First-principles data

| compound | system | method | remark | IR intensity per cell from the dynamic dipole normal to the surface [km/mol] |
|---|---|---|---|---|
| bare Si(001)-2×1 | band of the Si-H stretch of SiH bonded to two Cl and Ge (one mode per cell) at the reacting site after the step SiH2Cl2(g) → SiHCl2* + H* (at the two atoms of one dimer (bare Si and bare Ge)), 2.4 nm² cell | DFT (PBEsol) | not checked against measurements; the product may have lower forms | 0.7 |
| α-cristobalite SiO2(101) with 4.9 single silanols per nm² | band of the O-H stretch of hydrogen-bonded OH bonded to Si (2 modes per cell) at the reacting site before the step Hf-O-H* + SiCl4 → Hf-O-SiCl3* + HCl (earlier: HfCl4 binds at O-H and loses Cl as HCl, then H2O replaces the grafted group's Cl with OH, releasing HCl (three times)), 1.6 nm² cell | DFT (PBEsol) | not checked against measurements | 530 |